First-principles data

crystal; system; method; remark; core-level O 1s binding-energy shift (relative to its element's mean in the defect-free film) [eV]
low-density amorphous InGaZnO₄ (5.24 g/cm³); "O atom (of a hydroxyl; neighbours Zn at 1.97 Å (which has 5 O), In at 2.14 Å (6 O); H at 0.978 Å; 0.98 Å from the defect) at interstitial H (charge -1; as a hydroxyl; nearest metals Zn at 2.5 Å, In at 2.7 Å, In at 2.9 Å, Zn at 3.0 Å and In at 3.4 Å)"; HSE06 ΔSCF on r2SCAN geometries; "a learned potential made the glass; the structure isn't a minimum in HSE06; it may ionize in a larger cell; metals trap two of the electrons, and in HSE06 such forms are almost never as stable as charge +1; without the cell's charged background, about 0.2 eV higher per unit of positive charge"; 0.00